Calculated properties

formula & symmetry & system & theory & result \\
\hline
β1-potassium hexafluorouranate(IV) & - & - & r2SCAN+U & V_zz at the K nucleus 2.06 ×10²¹ V/m²; K-site field-gradient asymmetry parameter 0.00; magnitude of the K quadrupole coupling constant 3.00 MHz; highest K NQR frequency 1.50 MHz \\
SrBiNpO6 (strontium bismuth neptunium oxide) & P-31c & 237Np Mössbauer spectrum & r²SCAN & Np Mössbauer shift δ (w.r.t. NpAl2) -82 mm/s; eQV_zz(Np) 47.81 mm/s; V_zz at the Np nucleus 24.4 ×10²¹ V/m²; Np-site field-gradient asymmetry parameter 0.00 \\
Sr4InAl3 & Pmm2 & - & r²SCAN & mean net atomic charge of Sr from Bader analysis 1.30 e; mean net atomic charge of In from Bader analysis -1.72 e; mean net atomic charge of Al from Bader analysis -1.16 e \\
TlPbBiCl6 (thallium lead bismuth chloride) & P-31c & - & r2SCAN+rVV10 & n(Bi 6s) per atom summed over filled states 2.0; occupied Bi 6s band center relative to the valence band maximum -9.33 eV; n(Bi 6p) per atom summed over filled states 1.8; n(Cl 3p) per atom summed over filled states 5.5; occupied Cl 3p band center relative to the valence band maximum -2.19 eV \\
Li2In2TeSe3 & C2 & - & r2SCAN+rVV10 shifted to the HSE06 gap & long-wavelength limit of the optical refractive index n_∞ 2.41; high-frequency dielectric constant ε_∞ 5.81; index of refraction n for 589 nm light 2.63; long-wavelength birefringence 0.018; optical anisotropy Δn (589 nm) 0.024; direct optical absorption onset E_onset at 1 μm⁻¹ 2.50 eV \\
Y5Se7 (yttrium selenide) & C2/m & - & r2SCAN+rVV10 & ε″ (interband, 0.5 eV) 2.8; ε″ (interband, 0.75 eV) 4.2; ε″ (interband, 1 eV) 4.1; ε″ (interband, 1.25 eV) 3.4; ε″ (interband, 1.5 eV) 2.0; ε″ (interband, 2 eV) 0.72 \\
YFe4P2 (yttrium iron phosphide) & P4_2/mnm & - & r²SCAN & magnetic moment 1.5 Bohr magnetons per atom \\
Li3Ni2SbO6 & C2/m & - & r2SCAN+U & conduction-band effective mass 5° off the bc-plane normal 0.50 mₑ; electron mass parallel to the b-axis 0.51 mₑ; electron mass 5° off the c-axis 0.60 mₑ \\